First-principles data

Calculations on C8H12N4 [P-1] (+2.4% uniaxial strain along [001], other dimensions held) with r2SCAN+D3(BJ) (remark: doubtful) yield a directionally averaged hole effective mass (harmonic mean) of 8.227 m₀.

With GGA-PBEsol, we obtain for Ga2BN3 [Imm2] (at 7.5 GPa) a directionally averaged hole effective mass (harmonic mean) of 0.507 m₀.

Calculations on RaMgBiH [P3m1] with r2SCAN+SOC yield a directionally averaged hole effective mass (harmonic mean) of 0.241 m₀.

Calculations on magnesium zirconium trioxide [P4mm] (on the lattice of MgTiO3) with GGA-PBEsol (remark: doubtful) yield a directionally averaged hole effective mass (harmonic mean) of 1.308 m₀.

With AM05, we obtain for Cd5Mg2Se7 [R3m] a directionally averaged hole effective mass (harmonic mean) of 0.314 m₀.

With r2SCAN+rVV10, we obtain for PbBi2O4 [C2/m] (remark: doubtful: it relaxed to a cell whose proportions differ from the given one's by over 8%) a directionally averaged hole effective mass (harmonic mean) of 0.592 m₀.

With r2SCAN+rVV10, we obtain for Ge3SeTe2 [P3m1] a directionally averaged hole effective mass (harmonic mean) of 0.214 m₀, an isotropic shear modulus μ (Hill approximation) of 27.02 GPa, a modulus of elasticity (Hill average) of 65.55 GPa, a C11 of 102.7 GPa and a C12 of 23.76 GPa.

With r²SCAN, we obtain for calcite-type AlBO3 [R-3c] a directionally averaged hole effective mass (harmonic mean) of 1.275 m₀.